MgY4In3 (I4/mmm), (100) surface, 13.1 Å film / DFT-HSE06 / work function Φ 3.8 eV
ZnCdSn2Sb4 (I-4) / WC / heat of formation 0.1 eV/atom
alpha-lead(IV) oxide (Pbcn, No. 60), Li atom occupying a Pb lattice site (Li_Pb), 1/8 substitution / r2SCAN+rVV10 / total spin moment per cell 3.031 μ_B / largest atomic spin magnetic moment 0.809 μ_B
Ru5CuAl6 (Immm) / r2SCAN+rVV10 / electronic DOS in a window of about ±0.4 eV centered on the Fermi energy 0.492 states/eV per atom
triclinic SnGe₁₁Si₄ (P1, No. 1), neutral missing Si atom (v_Si) (site 2 of 4), 32-atom cell, chemical potentials of the pure elements / DFT-r2SCAN / formation energy 2.9 eV
TaNb3As2P2 (C2), Se substituting for P, 12.5% Se / DFT-r2SCAN / unit cell dimension a 4.812 Å / b lattice parameter 11.61 Å / cell parameter along the c axis 4.811 Å / average distance from the dopant site to its 6 nearest neighbors 2.612 Å / lattice volume change on a per-atom basis 0.633 %
monoclinic SnGe₇ (C2/m, No. 12), Bi atom occupying a Sn lattice site (Bi_Sn), 1/4 substitution / DFT-r2SCAN / unit cell dimension a 14.26 Å / b lattice parameter 8.259 Å / cell parameter along the c axis 7.118 Å / average distance from the dopant site to its 4 nearest neighbors 2.733 Å / lattice volume change on a per-atom basis 1.612 %
cubic Cs₂RbAsF₆ (110) (Fm3̄m, No. 225), slab thickness = 10.0 Å / DFT-HSE06 / γ_surf 0.2 J/m2
Cu2GeS3 (Imm2), (100) surface, 5.6 Å film / N12 / electron affinity (EA) 4.9 eV
tetragonal Sn₄SbAs₂ (101) (I4̄2m, No. 121), slab thickness = 10.5 Å / DFT-r2SCAN / γ_surf 0.5 J/m2
InSnI3 (C2/m) / DFT-PBEsol (remark: without LO-TO splitting) / maximum zone-center phonon frequency (no LO-TO splitting) 127 cm-1
hexagonal Ta₂CoAl₃ (101̄0) (P6₃/mmc, No. 194), slab thickness = 13.2 Å / DFT-HSE06 (remark: doubtful: it includes the strain energy of another functional's geometry) / γ_surf 2.2 J/m2
BaAl2O4 (P21/m) / DFT-HSE06 / median photon energy of the optical transitions 13.63 eV
tetragonal Mg₃Hg₂Se₅ (I4̄m2, No. 119), P atom occupying a Se lattice site (P_Se) (next to 4 Hg), 1/25 substitution / DFT (LDA) (remark: doubtful) / energy of substitution 1.3 eV
monoclinic WCl₃Br (C2/m, No. 12), I atom occupying a Cl lattice site (I_Cl) (2-fold site), with 16.7% iodine / evGW0@r2SCAN / theoretical energy gap between occupied and unoccupied states 1.309 eV
trigonal Ni₂Ag₂In₅Bi (P3m1, No. 156) / r2SCAN+SOC / electronic DOS in a window of about ±0.4 eV centered on the Fermi energy 0.405 states/eV per atom
triclinic BaSr₂CrF₈ (P1̄, No. 2), neutral Cu interstitial defect (Cuᵢ), supercell of 36 atoms / r2SCAN+rVV10 / total spin moment per cell 11 μ_B / largest atomic spin magnetic moment 3.249 μ_B
rhombohedral YSc₂Pd₄Zn (112̄0) (R3̄m, No. 166), slab thickness = 11.4 Å / DFT-PBEsol / electronic DOS in a window of about ±0.2 eV centered on the Fermi energy 0.667 states/eV per atom
triclinic In₄Hf₃O₁₂ (P1, No. 1) / DSH / theoretical electronic band gap 5.1 eV
cubic TiNiSb (F4̄3m, No. 216), Cu atom occupying a Ni lattice site (Cu_Ni), 1/8 substitution / DFT (LDA) / electronic DOS in a window of about ±0.4 eV centered on the Fermi energy 1.317 states/eV per atom
cubic MgNi₂Al (Fm3̄m, No. 225), neutral C interstitial defect (Cᵢ), 32-atom cell, chemical potentials of the pure elements / DFT-PBEsol / formation energy 2.2 eV
hexagonal Mg₃Pd₂AuGa₃ (P6̄2m, No. 189), neutral Mg-on-Pd antisite (Mg_Pd), 27-atom cell, chemical potentials of the pure elements / r2SCAN+SOC (remark: doubtful: it includes the strain energy of another functional's geometry) / formation energy 1.6 eV
CsCl-type cobalt monosilicide, Nb atom occupying a Co lattice site (Nb_Co), with 6.25% niobium / HSE03 (remark: doubtful) / total spin moment per cell 12.6 μ_B / largest atomic spin magnetic moment 1.135 μ_B
RuNi3Cu2 (P3m1), (11-20) surface, 7.6 Å film / DFT-r2SCAN / net spin moment 0.5 μB per atom